First-principles data

According to r2SCAN on r2SCAN+rVV10 geometries, the reaction Si-O + HCl → Si-Cl + H-O of one molecule with one Si-O bond in organosilicate glass (SiCOH) with two methyl groups to three Si (modelled as Si27C18O45H54) (at one 1.62 Å bond picked as typical, with the attacked Si bonded to 4 O, and the leaving O to 2 Si at an angle of 145° to the bond) (remark: not checked against measurements; the glass is a bond-switching model) has a ΔE(free molecule + empty glass → pre-reaction complex) of -0.15 eV.

According to PBE0-D3(BJ) on r2SCAN+rVV10 geometries, the reaction Si-H + H2S → Si-SH + H2 of one molecule with one Si-H bond in Si$_{36}$N$_{22}$C$_{28}$H$_{54}$ model of a-SiCN:H at 39 at% H (at one 1.49 Å bond picked as typical, with the attacked Si bonded to H at 1.49, N at 1.74, N at 1.75 and C at 1.88 Å, and the leaving H to 1 Si) (remark: not checked against measurements; the glass is a bond-switching model) has a ΔE(free molecule + empty glass → pre-reaction complex) of -0.32 eV.

According to r2SCAN+rVV10, the reaction Si-Si + HF → Si-F + H-Si of one molecule with one Si-Si bond in hydrogenated amorphous SiC with 42 atomic percent hydrogen (simulated as Si$_{40}$C$_{44}$H$_{60}$) (at one 2.4 Å bond picked as typical, with the attacked Si bonded to 1 H, 1 C and 2 Si, and the leaving Si to 3 C and 1 Si at angles of 89°, 111° and 119° to the bond) (remark: not checked against measurements; the glass is a bond-switching model) has a ΔE(free molecule + empty glass → pre-reaction complex) of -0.50 eV.